DFT results

DFT-PBEsol gives the (11-20) surface of YAlInN3 (P3m1) (8.1 Å film) a mean distance to the nearest neighbour of 2.047 Å, a distance between the film's outermost nuclei of 6.930 Å and a shortest distance between two atoms of 1.863 Å. DFT (r2SCAN) gives the (110) surface of PdSn4 (Ccce) (8.4 Å film) a mean distance to the nearest neighbour of 2.706 Å, a distance between the film's outermost nuclei of 7.309 Å and a shortest distance between two atoms of 2.679 Å. PBE+D3(BJ) predicts that a 2D sheet of PbSnO2 (lead tin oxide) (P4/nmm, #129) (4 layers) has a mean distance to the nearest neighbour of 2.278 Å and a mean spacing of the layers of 4.994 Å. DFT-PBEsol predicts that the (10-11) surface of PtTe (platinum telluride) (R-3m, #166) (13.5 Å film) has a mean distance to the nearest neighbour of 2.570 Å, a distance between the film's outermost nuclei of 14.01 Å and a shortest distance between two atoms of 2.557 Å. DFT (r2SCAN) predicts that the (010) surface of Ca3Au intermetallic (Pnma, #62) (4.9 Å film) has a mean distance to the nearest neighbour of 2.973 Å, a distance between the film's outermost nuclei of 3.542 Å and a shortest distance between two atoms of 2.946 Å. DFT (r2SCAN) predicts that the SSiZr(100) surface (P4/nmm, #129) (12.4 Å film) has a mean distance to the nearest neighbour of 2.571 Å, a distance between the film's outermost nuclei of 10.86 Å and a shortest distance between two atoms of 2.454 Å. DFT-PBE predicts that the Ge2HfSi2Ti(110) surface (F222, #22) (6.5 Å film) has a mean distance to the nearest neighbour of 2.528 Å, a distance between the film's outermost nuclei of 6.215 Å and a shortest distance between two atoms of 2.441 Å. DFT (r2SCAN) predicts that NbVO5 (niobium vanadium oxide) (P2/m, #10) (remark: doubtful) has a mean distance to the nearest neighbour of 1.775 Å. DFT-PBE predicts that the B20 MnSi(001) surface (4.5 Å film) has a mean distance to the nearest neighbour of 2.359 Å, a distance between the film's outermost nuclei of 3.052 Å and a shortest distance between two atoms of 2.330 Å. DFT (r2SCAN) predicts that the (001) surface of Na4ZnCdS4 (sodium zinc cadmium sulfide) (I222, #23) (5.4 Å film) has a mean distance to the nearest neighbour of 2.577 Å, a distance between the film's outermost nuclei of 2.842 Å and a shortest distance between two atoms of 2.399 Å. DFT-PBEsol gives a (110) slab of AlAs (aluminum arsenide) (about 8 Å thick, with Sb for the outermost As) a mean distance to the nearest neighbour of 2.481 Å, a height between the outermost atoms of 7.087 Å and a distance from a replaced site to the nearest atom of the rest of the film of 2.591 Å. DFT-PBEsol predicts that the rock-salt CTi(001) surface (Fm-3m, #225) (8.6 Å film) has a mean distance to the nearest neighbour of 2.105 Å, a distance between the film's outermost nuclei of 6.509 Å and a shortest distance between two atoms of 2.069 Å. DFT-PBE predicts that the rock-salt NTi(110) surface (Fm-3m, #225) (4.5 Å film) has a mean distance to the nearest neighbour of 2.060 Å, a distance between the film's outermost nuclei of 2.953 Å and a shortest distance between two atoms of 2.013 Å. DFT (r2SCAN) predicts that the (11-20) surface of Ga2BAs3 (P3m1) (7.7 Å film) has a mean distance to the nearest neighbour of 2.236 Å, a distance between the film's outermost nuclei of 6.613 Å and a shortest distance between two atoms of 2.036 Å. PBE+D3(BJ) gives a 2D sheet of tetradymite-type Sb2SeTe2 (3 layers) a mean distance to the nearest neighbour of 2.985 Å, a height between the outermost atoms of 26.62 Å and a mean spacing of the layers of 9.788 Å. DFT-PBEsol gives the CdSSe4Zn4(100) surface (Imm2, #44) (4.0 Å film) a mean distance to the nearest neighbour of 2.345 Å, a distance between the film's outermost nuclei of 2.889 Å and a shortest distance between two atoms of 2.269 Å. DFT-PBEsol predicts that the (110) surface of NbRuCoAl (P4mm) (4.3 Å film) has a mean distance to the nearest neighbour of 2.456 Å, a distance between the film's outermost nuclei of 2.364 Å and a shortest distance between two atoms of 2.421 Å. DFT-PBEsol gives the (11-20) surface of InGaN2 (P3m1) (8.4 Å film) a mean distance to the nearest neighbour of 1.956 Å, a distance between the film's outermost nuclei of 7.058 Å and a shortest distance between two atoms of 1.847 Å. DFT-PBEsol gives the (100) surface of Co3Cu (I4/mmm) (5.2 Å film) a mean distance to the nearest neighbour of 2.428 Å, a distance between the film's outermost nuclei of 3.527 Å and a shortest distance between two atoms of 2.403 Å. DFT-PBEsol gives a (0001) slab of AgMg3 intermetallic (about 12 Å thick, with Zn for the outermost Ag) a mean distance to the nearest neighbour of 2.975 Å, a height between the outermost atoms of 10.01 Å and a distance from a replaced site to the nearest atom of the rest of the film of 2.938 Å. DFT-PBE gives the (10-10) surface of MnPtTe2 (manganese platinum telluride) (P-3m1, #164) (14.8 Å film) a mean distance to the nearest neighbour of 2.771 Å, a distance between the film's outermost nuclei of 13.78 Å and a shortest distance between two atoms of 2.708 Å. DFT-PBE gives the (001) surface of HfTiO4 (hafnium titanium oxide) (P2_1/c, #14) (10.4 Å film) a mean distance to the nearest neighbour of 1.907 Å, a distance between the film's outermost nuclei of 9.384 Å and a shortest distance between two atoms of 1.813 Å. r2SCAN+D3(BJ) predicts that a sheet of 3R-NbS2 (R3m) (2 layers) has a mean distance to the nearest neighbour of 2.472 Å, a height between the outermost atoms of 9.188 Å and a mean spacing of the layers of 6.082 Å. DFT-PBE gives the anti-CdI2-type OTi2(10-10) surface (10.3 Å film) a mean distance to the nearest neighbour of 2.079 Å, a distance between the film's outermost nuclei of 9.023 Å and a shortest distance between two atoms of 2.000 Å.